Simulation summary

## orthorhombic TaBa$_2$O$_3$N (space group Cmme)
DD-r²SCANH with spin-orbit coupling results
excess of the least direct gap over the band gap by DD-r2SCANH: 0.00 eV

## tetragonal rubidium sodium cadmium oxide RbNaCdO$_2$ (space group I$\bar{4}$m2)
DD-r²SCANH with spin-orbit coupling results
excess of the least direct gap over the band gap by DD-r2SCANH: 0.10 eV

## trigonal yttrium silver selenide YAgSe$_2$ (space group P$\bar{3}$m1)
DD-r²SCANH with spin-orbit coupling results
excess of the least direct gap over the band gap by DD-r2SCANH: 0.48 eV

## hexagonal Cs$_2$GeIF$_5$ (space group P$\bar{6}$)
DD-r²SCANH with spin-orbit coupling results
excess of the least direct gap over the band gap by DD-r2SCANH: 0.00 eV

## monoclinic strontium silver zirconium sulfide Sr$_2$Ag$_2$ZrS$_5$ (space group C2/m)
DD-r²SCANH with spin-orbit coupling results
excess of the least direct gap over the band gap by DD-r2SCANH: 0.31 eV

## tetragonal CuAgB$_2$S$_4$ (space group I$\bar{4}$)
DD-r²SCANH with spin-orbit coupling results
excess of the least direct gap over the band gap by DD-r2SCANH: 0.11 eV

## orthorhombic cesium gold oxide CsAuO$_2$ (space group Cmcm)
DD-r²SCANH with spin-orbit coupling results
excess of the least direct gap over the band gap by DD-r2SCANH: 0.34 eV

## cubic sodium oxide (space group Fm$\bar{3}$m)
DD-r²SCANH results
excess of the least direct gap over the band gap by DD-r2SCANH: 0.00 eV

## cubic boron phosphide
DD-r²SCANH results
excess of the least direct gap over the band gap by DD-r2SCANH: 2.27 eV

## Rb2Nb2P2S11 (space group P21/m)
DD-r²SCANH with spin-orbit coupling results
excess of the least direct gap over the band gap by DD-r2SCANH: 0.00 eV

## trigonal scandium aluminum oxide Sc$_2$Al$_4$O$_9$ (space group P$\bar{3}$c1)
DD-r²SCANH results
excess of the least direct gap over the band gap by DD-r2SCANH: 0.16 eV

## BaB2O4 (space group Pbcn)
DD-r²SCANH with spin-orbit coupling results
excess of the least direct gap over the band gap by DD-r2SCANH: 0.04 eV

## tetragonal barium ditelluride (space group I4/mcm)
DD-r²SCANH with spin-orbit coupling results
excess of the least direct gap over the band gap by DD-r2SCANH: 0.80 eV

## orthorhombic rhodium niobium oxide RhNbO$_4$ (space group Imma)
DD-r²SCANH with spin-orbit coupling results
excess of the least direct gap over the band gap by DD-r2SCANH: 0.03 eV

## RbLiHfF6 (space group F-43m)
DD-r²SCANH with spin-orbit coupling results
excess of the least direct gap over the band gap by DD-r2SCANH: 0.00 eV

## Sr2LuTaO6 (space group P21/c)
DD-r²SCANH with spin-orbit coupling results
excess of the least direct gap over the band gap by DD-r2SCANH: 0.00 eV

## tetragonal AlCu$_2$BS$_4$ (space group I$\bar{4}$)
DD-r²SCANH with spin-orbit coupling results
excess of the least direct gap over the band gap by DD-r2SCANH: 0.00 eV

## orthorhombic bismuth selenobromide (space group Pnma)
DD-r²SCANH with spin-orbit coupling results
excess of the least direct gap over the band gap by DD-r2SCANH: 0.07 eV

## melilite-type Be$_2$LiNa$_2$F$_7$
DD-r²SCANH results
excess of the least direct gap over the band gap by DD-r2SCANH: 0.29 eV

## orthorhombic RbSrBi intermetallic (space group Pnma)
DD-r²SCANH with spin-orbit coupling results
excess of the least direct gap over the band gap by DD-r2SCANH: 0.00 eV

## γ-cesium lead iodide (space group Pnma)
DD-r²SCANH with spin-orbit coupling results
excess of the least direct gap over the band gap by DD-r2SCANH: 0.00 eV

## trigonal lithium strontium telluride Li$_2$SrTe$_2$ (space group P$\bar{3}$m1)
DD-r²SCANH with spin-orbit coupling results
excess of the least direct gap over the band gap by DD-r2SCANH: 0.81 eV

## rhombohedral sodium indium sulfide NaInS$_2$ (space group R$\bar{3}$m)
DD-r²SCANH with spin-orbit coupling results
excess of the least direct gap over the band gap by DD-r2SCANH: 0.23 eV

## monoclinic palladium trichloride (space group C2)
DD-r²SCANH with spin-orbit coupling results
excess of the least direct gap over the band gap by DD-r2SCANH: 0.06 eV

## stillwellite-type barium borophosphate
DD-r²SCANH with spin-orbit coupling results
excess of the least direct gap over the band gap by DD-r2SCANH: 0.00 eV

## orthorhombic potassium gallium arsenide K$_3$GaAs$_2$ (space group Ibam)
DD-r²SCANH with spin-orbit coupling results
excess of the least direct gap over the band gap by DD-r2SCANH: 0.03 eV

## wurtz-stannite CdLi$_2$SiS$_4$
DD-r²SCANH with spin-orbit coupling results
excess of the least direct gap over the band gap by DD-r2SCANH: 0.03 eV

## monoclinic lithium gold fluoride Li$_2$AuF$_5$ (space group P2$_1$/c)
DD-r²SCANH with spin-orbit coupling results
excess of the least direct gap over the band gap by DD-r2SCANH: 0.19 eV

## HfTa2O6F2 (space group Cm)
DD-r²SCANH with spin-orbit coupling results
excess of the least direct gap over the band gap by DD-r2SCANH: 0.67 eV

## rhombohedral cesium lutetium oxide CsLuO$_2$ (space group R$\bar{3}$m)
DD-r²SCANH with spin-orbit coupling results
excess of the least direct gap over the band gap by DD-r2SCANH: 0.33 eV

## α-eucryptite (AlLiSiO$_4$) (space group R3)
DD-r²SCANH results
excess of the least direct gap over the band gap by DD-r2SCANH: 0.11 eV

## alpha-potassium alanate
DD-r²SCANH results
excess of the least direct gap over the band gap by DD-r2SCANH: 0.00 eV